First-principles data

Q: What does r2SCAN+rVV10 give for the (110) facet of ScHfRuCo intermetallic [F4̄3m] (6.7-Å-thick slab) (remark: doubtful)?
A: The N(E) within ~0.2 eV of E_F is 0.880 states/eV per atom.

Task: estimate the HSE result for the (010) surface of Ba2SrIn2As4 [C2/m] (8.7 Å film) (remark: doubtful: it includes the strain energy of another functional's geometry).
Answer: surface energy per unit area 0.70 J/m²

Task: estimate the r²SCAN result for the point defect Se_O (4-fold site) in antiferrodistortive strontium titanate (site fraction 1/24).
Answer: lattice parameter along the a axis 5.673 Å, cell parameter along the c axis 7.807 Å, mean distance between the dopant and its 2 nearest neighbours 2.342 Å and change in average atomic volume 5.428 %

Task: estimate the PET-OMat-S (machine-learned potential) result for the point defect Sb_Cr in dichromium boride (Cr₂B) [I4/mcm] (site fraction 1/16).
Answer: substitutional energy 3.20 eV

Q: What does GGA-PBEsol give for the (101̄0) facet of PbAl₂ZrO₆ (lead aluminum zirconium oxide) [P3̄m1] (6.0-Å-thick slab)?
A: The surface energy per unit area is 0.35 J/m².

Q: What does rVV10 give for a 2D sheet of Hf₃Ta₂Se₁₀ (hafnium tantalum selenide) [C2/m] (2-layer slab)?
A: The calculated VBM–CBM gap is 0.00 eV.

Q: What does r²SCAN give for Ag2Cu3In [P3m1]?
A: The N(E) within ~0.4 eV of E_F is 0.303 states/eV per atom.

Q: What does GGA-PBEsol give for the point defect Ag_Pt× (6-fold site) in Pt₂AgSe₃ (platinum silver selenide) [P3̄m1] (36-atom supercell, referenced to the pure elements)?
A: The E_f is 0.75 eV.

Task: estimate the r²SCAN result for the (100) surface of Au2CuSn3 [C2/m] (13.0 Å film).
Answer: N(E) within ~0.2 eV of E_F 0.361 states/eV per atom

Task: estimate the r²SCAN result for the point defect V_Ca× (site 2 of 4) in Ca₆RhPt intermetallic [Amm2] (24-atom supercell, referenced to the pure elements).
Answer: E_f 1.81 eV

Task: estimate the HSE result for the (111) facet of tungsten dioxide (WO₂) [Fm3̄m] (14.1-Å-thick slab).
Answer: calculated VBM–CBM gap 0.00 eV

Task: estimate the HSE06+D3 result for Zr₂S₃OI₄ [P1].
Answer: ⟨d_NN⟩ for O 1.699 Å

Task: estimate the SCAN+rVV10 result for the point defect Zr_Hf (13-fold site) in Hf₃Pd₄Ge₂Si₂ [C2/m] (site fraction 1/9) (remark: doubtful: it includes the strain energy of another functional's geometry).
Answer: substitutional energy -0.34 eV

Task: estimate the r²SCAN result for a thin film exposing the (001) face of CaIn₂Ir₄Ge₄ (calcium indium iridium germanide) (ca. 13 Å thick, in the ordered crystal's own setting, outermost Ge sites occupied by Si).
Answer: E_vac − E_F 5.00 eV

Q: What does HSE give for the point defect V_P× in ZrIr₅P (zirconium iridium phosphide) [P4/mmm] (28-atom supercell, referenced to the pure elements) (remark: doubtful: it includes the strain energy of another functional's geometry)?
A: The E_f is 6.19 eV.

Q: What does r2SCAN+rVV10 give for HfZrGa₂ intermetallic [I4̄m2]?
A: The N(E) within ~0.2 eV of E_F is 0.459 states/eV per atom.